[r2SCAN on HSE06 geometries] 4H-SiC, Fe_i center, 4H polytype, charge +1, spin 3/2, about C3v symmetry, nucleus: Si with 4 C at 1.86 to 1.94 Å and 1 Fe at 2.48 Å, 2.48 Å from the atom with the most spin, mean of 3 alike: net spin on the atom (in its Voronoi cell) = 0.004 electrons
[PBEsol on HSE06 geometries] diamond cubic Si (Fd-3m), interstitial Ru, charge -1, spin 1/2, about D2d symmetry, nucleus: Si with 4 Si at 2.31 to 2.35 Å, 4.75 Å from the atom with the most spin, mean of 4 alike: net spin on the atom (in its Voronoi cell) = 0.004 electrons
[r2SCAN on HSE06 geometries] monoclinic HfO2 (P2_1/c, no. 14), Ti_Hf center, charge -2, spin 1, about C1 symmetry, nucleus: Hf with 7 O at 2.06 to 2.25 Å, 4.02 Å from the atom with the most spin: net spin on the atom (in its Voronoi cell) = 0.006 electrons
[r2SCAN on HSE06 geometries] β-Si3N4, Ge_Si-O_N associate, charge 0, spin 1/2, on the N site with 3 Si at a mean 1.73 Å, about Cs symmetry, nucleus: Si with 4 N at 1.71 to 1.76 Å, 2.78 Å from the atom with the most spin, mean of 2 alike (remark: this charge is never the stable one): net spin on the atom (in its Voronoi cell) = 0.002 electrons
[HSE06 hybrid DFT] zinc blende Si0.5Ge0.5 (F-43m, no. 216), Va_Si-H_i associate, an ordered alloy, charge -1, spin 1, about C3v symmetry, nucleus: Si with 4 Ge at 2.40 Å, 6.14 Å from the atom with the most spin, mean of 3 alike: net spin on the atom (in its Voronoi cell) = 0.011 electrons, net s spin on the atom (in its PAW sphere) = 0.001 electrons, net p spin on the atom (in its PAW sphere) = 0.004 electrons
[r2SCAN on HSE06 geometries] alpha-quartz SiO2 (P3221), C on Si's site next to interstitial Cu, charge 0, spin 1/2, about C2 symmetry, nucleus: Si with 4 O at 1.59 to 1.67 Å, 3.76 Å from the atom with the most spin, mean of 2 alike: net spin on the atom (in its Voronoi cell) = 0.001 electrons
[HSE06 hybrid DFT] B1 N1 (F-43m, no. 216), Va_B-Va_N associate, charge +2, spin 1, about C3v symmetry, nucleus: B with 4 N at 1.52 to 1.58 Å, 1.52 Å from the atom with the most spin, mean of 6 alike: net spin on the atom (in its Voronoi cell) = -0.002 electrons, net s spin on the atom (in its PAW sphere) = -0.003 electrons, net p spin on the atom (in its PAW sphere) = -0.007 electrons